First-principles data

GGA-PBEsol gives Hf₂ZrC₂N (I4mm) an elastic stiffness c33 of 570.8 GPa, an elastic stiffness c44 of 180.8 GPa, a Poisson's ratio νH in the Hill approximation of 0.196, a polycrystalline longitudinal sound velocity of 6.882 km s⁻¹, a transverse sound velocity vt of the polycrystalline aggregate of 4.233 km s⁻¹ and an elastic Debye temperature θD of 605.8 K.

GGA-PBEsol predicts that half-Heusler HfPtGe has a calculated minimum vertical band gap of 1.354 eV.